DFT results

With r²SCAN+rVV10, we obtain for ZnYCsS₃ (space group Cmcm) a magnetic moment per atom of 0.00 μ_B/atom. Calculations on ZrW₂O₈ (zirconium tungstate) (space group P2₁3) with r²SCAN+rVV10 yield a CB to CB+1 separation ΔE at the CBM k-point of 0.02 eV, a minimum energy spacing between the highest and second-highest valence bands near the band edge of 0.00 eV, an effective hole mass m_h* along the direction of smallest mass of 7.14 m0, a m_h* along the heaviest direction of 7.14 m0, an energy separation between the VBM and the opposite-spin valence band edge of 0.00 eV and a vertical energy spacing from the valence band edge to the next band below of 0.00 eV. With DFT (r2SCAN), we obtain for ZnCuBa₂ (space group P6₃/mmc) an average volume per atom of 38.0 Å3/atom. With DFT (r2SCAN), we obtain for Na3AgIn2 (space group Fd-3m) a magnetic moment per atom of 0.00 μ_B/atom. With DFT (r2SCAN), we obtain for HfAl₇Cd₁₆Ag₈O₃₂ (space group I4̄2m) an average volume per atom of 14.6 Å3/atom. With DFT (r2SCAN), we obtain for the (011̄2) TiHf₂N₃ surface (space group P3̄m1) a γ_surf of 1.59 J/m2. Calculations on a neutral S monovacancy (V_S) in Zr₃Ba₂S₈ (space group C2/m) (S-rich growth conditions) with r²SCAN+rVV10 yield a defect formation energy of 2.83 eV. With r²SCAN+rVV10, we obtain for AgTaF₆ (silver hexafluorotantalate) (space group Fm3̄m) a formation enthalpy of -2.94 eV/atom. With r²SCAN+rVV10, we obtain for CaGe₂ (calcium digermanide) (space group P3̄m1) a magnetic moment per atom of 0.00 μ_B/atom. Calculations on Hf₂Y₂N₃ (space group R3̄m) with DFT (r2SCAN) yield a shear modulus of 75 GPa and an elastic modulus of 193 GPa. Calculations on Sn₈Ge₁₅RuO₄₈ (space group P1) with DFT (r2SCAN) yield a calculated E_g of 0.52 eV. Calculations on CuBe15S16 (space group I-42m) with DFT (r2SCAN) (remark: the magnetic order is undecided) yield a magnetic moment per atom of 0.03 μ_B/atom. With DFT (r2SCAN), we obtain for the (121) SnZn₁₅Si₈O₃₂ surface (space group P1) a γ_surf of 0.69 J/m2. Calculations on Nb₃Te₂ (space group I4/mmm) with DFT (LDA) yield a crystal density of 8.27 g/cc, a decomposition energy ΔE_d (compound minus competing phases) of 17 meV per atom and an electronic density of states at the Fermi level N(E_F) of 0.51 per eV per atom. Calculations on Fe2Pt (space group I4/mmm) with DFT (r2SCAN) yield a formation enthalpy of -0.19 eV/atom. Calculations on the (110) surface of SrPt5Si2 (space group Immm) with DFT (r2SCAN) yield a work function Φ of 3.92 eV.